Calculated properties

Formula & Symmetry & Functional & Remark & Mixing energy relative to Si and C in the Fd3̄m structure [meV per atom] \\
\hline
Si3C & P-4m2 & revTPSS & doubtful: it includes the strain energy of another functional's geometry & 195.3 \\